HSE06+rVV10 on r2SCAN+rVV10 geometries run on single V atom on a freestanding h-BN sheet, one layer thick, with one N atom removed (remark: the same calculation in r2SCAN+rVV10 missed its lab check; the top is a crossing of two electronic states) finished: relative energy of the permeation transition state (reference: isolated atom) = -0.43 eV, energy relative to an adatom on the pristine sheet at the transition state for passing through = 0.12 eV
transition-state theory on r2SCAN+rVV10 run on InGaZnO4 (amorphous), reaction In-O + H2O → In-OH + H-O of one molecule with one In-O bond, at one 2.27 Å bond picked as typical, with the attacked In bonded to 6 O, and the leaving O to 2 Ga, 1 Zn and 1 In at angles of 95°, 96° and 96° to the bond (remark: not checked against measurements; a learned potential made the glass; other bonds change too; the search is unsure in glasses with a metal; the attacked bond doesn't fully break; a higher saddle may lie on the way; no tunnelling or back reaction) finished: log10 of the number of reactions per bond per second at 400 °C when equilibrated with the gas at 1 bar = -3.9, log10 of the number of reactions per bond per second at 900 °C when equilibrated with the gas at 1 bar = -0.1
ωB97M-V/SMD//B3LYP-D4 run on the second transition state in the aqueous cleavage of the Si-N bond of Si(NH2)3-NH2 (a cluster model of silicon nitride) by OH⁻ with N(CH3)4⁺, 3 further explicit waters, etchant at 1 mol/L, its parts already together, associative path; at this point: H transfer finished: Wiberg index of the scissile Si–N bond to the leaving group = 0.51, intrinsic atomic orbital (IAO) charge on the Si center = 1.70 e, net atomic charge of the leaving N from IAO population analysis = -0.91 e
optB88-vdW//rev-vdW-DF2 run on reaction WOCl4(g) + 5/3 Si3H8(g) → WSi2(s) + 2 SiCl2(g) + SiO(g) + 20/3 H2(g) (remark: this method missed its lab check, putting depositions too far uphill) finished: electronic energy of reaction = 1.18 eV, ΔG_rxn (200 °C, each gas at 1 bar) = -3.05 eV, ΔG_rxn (300 °C, each gas at 1 bar) = -3.84 eV, ΔG_rxn (400 °C, each gas at 1 bar) = -4.64 eV
RPBE + transition-state theory with r2SCAN vibrations run on Al2Ti [#65], off-stoichiometric with 0.2 at% extra Al, axes chosen so that a < b (remark: the same calculation in r2SCAN missed its lab check on diffusion in compounds; a lower path may exist) finished: E_a of Ti net-transport diffusivity (not tracer) at 300 °C, ∥ c = 3.15 eV, log10 of the mass-transport (non-tracer) diffusion coefficient of Ti along the c axis in cm²/s at 100 °C = -45.4, log10 of the mass-transport (non-tracer) diffusion coefficient of Ti along the c axis in cm²/s at 300 °C = -30.7, log10 of the mass-transport (non-tracer) diffusion coefficient of Ti along the c axis in cm²/s at 400 °C = -26.5
transition-state theory on rev-vdW-DF2//r2SCAN+rVV10 run on a-SiO2 (4.1 OH/nm²), reaction O-[C4H12NSi]* + AlMe2(OiPr) → O-AlMe(OiPr)* + [C4H12NSi]Me (AlMe2(OiPr) = isopropoxodimethylaluminium) at a full inhibitor layer of bis(dimethylamino)dimethylsilane (bound by SiMe2(NMe2)2 + H* → SiC4H12N* + C2H7N; 2.1 per nm²), less one molecule per cell,, in-plane cell area 1.45 nm², pressure of the gas 10 Pa (remark: not checked against measurements; one patch of a glass that a learned potential made; the reference layer relaxed to a lower form; the slab has a lower form; with estimated vibrations) finished: log10 of the site-normalized net reaction rate in s⁻¹ at 150 °C, with competing channels neglected = -14.6, log10 of the site-normalized net reaction rate in s⁻¹ at 250 °C, with competing channels neglected = -11.2, log10 of the site-normalized net reaction rate in s⁻¹ at 350 °C, with competing channels neglected = -9.7
rev-vdW-DF2//r2SCAN+rVV10 run on amorphous Al2O3 with 7.2 OH per nm², reaction [C4H10O3P]* + Mo(cht)(CO)3 → [C4H10O3P]Mo(cht)(CO)2* + CO (Mo(cht)(CO)3 = tricarbonyl(cycloheptatriene)molybdenum) at a full inhibitor layer of butylphosphonic acid (bound by BuPO3H2 + OH* → PC4H10O3* + H2O; 5.4 per nm²), less one molecule per cell,, 1.11 nm² cell (remark: not checked against measurements; one patch of a glass that a learned potential made; the reference layer relaxed to a lower form; the separated products may be too high; the slab has a lower form) finished: overall energy change of reaction from isolated reactants to isolated products = 2.02 eV
DLPNO-CCSD(T)/CBS//B3LYP-D4 plus ωB97M-V/SMD solvation run on Si–Si bond scission by HF2⁻ in water for the silicon model cluster Si(OH)3–SiH3, with 3 extra explicit water molecules and 1 M etchant, via an associative route (remark: this method missed its lab check) finished: Gibbs energy change ΔG for forming the prereaction complex from the separated reactants at 25 °C = 11.7 kJ mol⁻¹, ΔG‡(TS1) vs. separated reactants (Si–F formation, 25 °C) = 55.4 kJ mol⁻¹, Gibbs energy of the addition intermediate at 25 °C measured from the isolated reactants = 29.4 kJ mol⁻¹, ΔG(separated reactants → TS2) at 25 °C (H transfer with Si–Si bond breaking) = 49.1 kJ mol⁻¹, G(product complex) − G(separated reactants) at 25 °C = -122.9 kJ mol⁻¹
r²SCAN run on Zn at the symmetric [1-210] tilt grain boundary with (20-21) boundary plane in hcp Ru, lowest-energy site, one solute atom per 0.72 nm² finished: distance between the zinc solute and its closest ruthenium neighbor = 2.69 angstrom, Bader charge on the Zn solute atom = 0.33 e, V_Vor(Zn solute) = 15.1 Å^3
scalar-relativistic r2SCAN run on isolated Cl⁰–Ru⁰ atom pair, lowest unrestricted SCF solution located finished: ⟨S²⟩(R = 2 Å) = 3.76
RPBE at r2SCAN's lattice run on Si-I, H–C defect pair (H_i–C_Si), charge +1, C3v symmetry, local vibrational mode: the highest of 4, mainly a stretch of C-H finished: ω_harm (64-site cell) = 2697 cm^-1
optB88-vdW//r2SCAN+rVV10 run on clean Mo(110), reaction [C4H7O]* + Mo(cht)(CO)3 → [C4H7O]Mo(cht)(CO)2* + CO (Mo(cht)(CO)3 = tricarbonyl(cycloheptatriene)molybdenum) at a full inhibitor layer of butanal (bound by butanal → C4H7O* + ½ H2; 5.9 per nm²), simulation cell cross-section 1.54 nm² (remark: not checked against measurements; from a constrained structure, not a true saddle) finished: ΔE_TS (vs. separated reactants) = 3.21 eV, ΔE‡ (from the adsorbed state) = 3.92 eV